With r²SCAN, we obtain for carbon replacing oxygen paired with nitrogen replacing oxygen in alpha-Al2O3 (in the q = +3 charge state) (remark: such values missed their lab check, which had only other elements) a defect-induced change in the 2p binding energy of one aluminum atom 1.9 Å from the center of the defect (initial-state model, relative to the perfect crystal) of 1.62 eV, an aluminum 2p initial-state core-level shift (CLS) in binding energy with respect to the pristine crystal, for the one atom with the lower value among 2 inequivalent types 2.4 Å from the center of the defect of 1.38 eV, an Al 2p BE shift vs. defect-free bulk in the initial-state approximation (single atom 2.4 Å from the defect centre, higher-valued of 2 environments at this distance) of 1.74 eV, an aluminum 2p initial-state core-level shift (CLS) in binding energy with respect to the pristine crystal, for the one atom with the lower value among 2 inequivalent types 2.6 Å from the center of the defect of 1.12 eV, an Al 2p BE shift vs. defect-free bulk in the initial-state approximation (single atom 2.6 Å from the defect centre, higher-valued of 2 environments at this distance) of 1.29 eV and a defect-induced change in the 2p binding energy of one aluminum atom 3.0 Å from the center of the defect (initial-state model, relative to the perfect crystal) of 1.26 eV.

With r²SCAN, we obtain for C on N's site next to interstitial H in wurtzite AlN (P63mc) (charge 0) (remark: such values missed their lab check, which had only other elements) an initial-state Al 2p core-level shift (CLS) in binding energy vs. pristine bulk, mean over 3 atoms 1.9 Å from the defect centre of -0.10 eV, a defect-induced change in the 2p binding energy of one aluminum atom 2.5 Å from the center of the defect (initial-state model, relative to the perfect crystal) of 0.16 eV, an initial-state Al 2p core-level shift (CLS) in binding energy vs. pristine bulk, mean over 3 atoms 3.1 Å from the defect centre of 0.06 eV, a defect-induced change in the 2p binding energy of one aluminum atom 3.3 Å from the center of the defect (initial-state model, relative to the perfect crystal) of 0.08 eV and an initial-state Al 2p core-level shift (CLS) in binding energy vs. pristine bulk, mean over 2 atoms 4.8 Å from the defect centre of -0.06 eV.